When the MgSc2N(11-20) surface in P6_3/mmc, hexagonal (8.0 Å thick) is calculated with HSEsol, the theoretical bandgap energy is 0.00 eV.

We ran HSE06 hybrid DFT on a neutral O vacancy (next to 4 Zn) in ordered Mg0.2Cd0.4Zn0.4O in I-4m2, tetragonal (supercell of 50 atoms) and found that its theoretical largest eigenvalue gap in the neighborhood of the Fermi level is 1.581 eV and its theoretical highest occupied to lowest unoccupied eigenvalue gap is 1.581 eV.

We ran SG4 on the neutral Zn self-interstitial in Ca2Pt4ZnSn3 in P-4m2, tetragonal (supercell of 30 atoms) and found that its DOS near EF (about ±0.4 eV) is 0.457 states/eV per atom.

We ran MACE-MPA-0 (machine-learned potential) on the neutral C interstitial in Pd4Cu3Ga in I4/mmm, tetragonal (32-atom cell, chemical potentials of the pure elements) and found that its formation energy E_f is 2.67 eV.